Simulation summary

Formula; System; Functional; Remark; Result
Ge–Si bond oxidation in Ge(OH)F2-SiH3 (SiGe cluster model) by aqueous H2O2; extra explicit H2O: 3, etchant: 1 mol/L, reaction type: multistep oxidation; r2SCAN-D4/SMD//B3LYP-D4; "this method missed its lab check; in ωB97M-V/SMD it lies below a neighboring minimum, so is no barrier from that side"; Gibbs energy ΔG of transition state 2 (transfer of hydrogen) relative to the infinitely separated reactants at 25 °C -35.6 kJ mol⁻¹
aqueous cleavage of the Ge-O bond of GeH2(GeH3)-OH (a cluster model of germanium) by F⁻; extra explicit waters: 3, etchant: 1 M, mechanism: associative; ωB97M-V/SMD//B3LYP-D4; "this method missed its lab check; no saddle was found, so a constrained structure stands in for it; in ωB97M-V/SMD it lies below a neighboring minimum, so is no barrier from that side"; G_rel(TS2) at 25 °C (Ge–O bond rupture, isolated reactants = 0) 80.8 kJ mol⁻¹
Ta–O bond cleavage in TaO(OH)2-OTaO(OH)2 (a cluster model of Ta2O5) by HF in aqueous solution; 2 extra explicit H2O, [etchant] = 1 M, incoming ligand coordinates to the metal first; PBE0-D3(BJ)/SMD//B3LYP-D4; "this method missed its lab check; the vibrations don't confirm a saddle; includes the metal's uptake of water; the metal may hold too few waters; forms with a further bridge, which can be much lower, were left out"; G_rel(TS2) at 25 °C (Ta–O bond rupture, isolated reactants = 0) -15.8 kJ mol⁻¹
water-induced Ga–P bond scission in aqueous Ga(OH)2(H2O)-PH2 (a molecular model of GaP); 6 extra explicit H2O, pure water, hydrolysis reaction; r2SCAN-D4/SMD//B3LYP-D4; "this method missed its lab check; in ωB97M-V/SMD it lies below a neighboring minimum, so is no barrier from that side; includes the metal's uptake of water; the metal may hold too few waters"; G_rel(TS2) at 25 °C (Ga–P bond rupture, isolated reactants = 0) -14.1 kJ mol⁻¹
aqueous cleavage of the Si-N bond of Si(SiH3)(NH2)2-NHSiH3 (a cluster model of silicon-rich nitride) by HF with H3O⁺; 3 more waters included explicitly, 1 mol dm⁻³ etchant with its components already associated, proceeds associatively; r2SCAN-D4/SMD//B3LYP-D4; "this method missed its lab check; in ωB97M-V/SMD it lies below a neighboring minimum, so is no barrier from that side"; TS2 free energy vs. free reactants (2 H transfers, 25 °C) -44.6 kJ mol⁻¹
Ge-Ge bond of the germanium cluster model GeH(OH)2-GeH3 undergoing oxidation by H2O2 plus HCl in aqueous solution; extra explicit H2O: 3, etchant: 1 M and preassociated, oxidation: multistep; ωB97M-V/SMD//B3LYP-D4; "this method missed its lab check; probably too high, as this functional overestimates saddles with a long O-O bond"; relative Gibbs energy of TS2 at 25 °C (forming Ge-O, breaking Ge-Ge and O-O, transferring H, separated reactants = 0) 141.0 kJ mol⁻¹
water-induced Ga–As bond scission in aqueous Ga(OH)2(H2O)-AsH2 (a molecular model of GaAs); 3 extra explicit H2O, pure water, hydrolysis reaction; r2SCAN-D4/SMD//B3LYP-D4; "this method missed its lab check; in ωB97M-V/SMD it lies below a neighboring minimum, so is no barrier from that side; includes the metal's uptake of water; the metal may hold too few waters"; G_rel(TS2) at 25 °C (Ga–As bond rupture, isolated reactants = 0) 16.5 kJ mol⁻¹
aqueous-phase reaction ScCl2(H2O)-NHSc(OH)2(H2O) + H2O2 breaking the Sc-N bond but not the O-O bond of H2O2 (cluster model of ScN); 3 extra explicit H2O, [etchant] = 1 M, incoming ligand coordinates to the metal first; ωB97M-V/SMD//B3LYP-D4; "this method missed its lab check; in ωB97M-V/SMD it lies below a neighboring minimum, so is no barrier from that side; includes the metal's uptake of water; the metal may hold too few waters; forms with a further bridge, which can be much lower, were left out"; Gibbs energy ΔG of transition state 2 (transfer of hydrogen) relative to the infinitely separated reactants at 25 °C -107.5 kJ mol⁻¹
Ge–Si bond oxidation reaction between Ge(OH)3-SiH3 (cluster representation of SiGe) and the aqueous H2O2/NH3 system; extra explicit H2O: 3, etchant: 1 M and preassociated, oxidation: multistep; PBE0-D3(BJ)/SMD//B3LYP-D4; "this method missed its lab check; no saddle was found, so a constrained structure stands in for it"; G_rel(TS2) at 25 °C (Ge–Si bond rupture, isolated reactants = 0) 29.3 kJ mol⁻¹
scission of the Si-N bond of SiF3-NHSiF3 (a Si3N4 model cluster) by HF2⁻ in aqueous solution; extra explicit waters: 3, etchant: 1 M, mechanism: associative; ωB97M-V/C-PCM//B3LYP-D4; "this method missed its lab check; in ωB97M-V/SMD it lies below a neighboring minimum, so is no barrier from that side"; TS2 free energy vs. free reactants (2 H transfers, 25 °C) -20.9 kJ mol⁻¹
Si-Si bond breaking in SiHF-Si by HF2⁻/NH4⁺ in water, edge site, ten-atom Si cage with H termination, (100)-face cluster model; 3 more waters included explicitly, 1 mol dm⁻³ etchant with its components already associated, proceeds associatively; ωB97M-V/C-PCM//B3LYP-D4; "this method missed its lab check; no saddle was found, so a constrained structure stands in for it"; free energy of the second transition state (Si–Si bond breaking) with respect to the isolated reactants at 25 °C 63.0 kJ mol⁻¹
wet-etch cleavage of the Si-O bond of Si(C6H5)(OH)2-OSiH3 by HF2⁻ in water (cluster stand-in for a low-k film or silane monolayer); extra explicit waters: 3, etchant: 1 M, mechanism: associative; LC-ωPBE-D3(BJ)/SMD//B3LYP-D4; "this method missed its lab check; in ωB97M-V/SMD it lies below a neighboring minimum, so is no barrier from that side"; Gibbs energy ΔG of transition state 2 (transfer of hydrogen) relative to the infinitely separated reactants at 25 °C 38.9 kJ mol⁻¹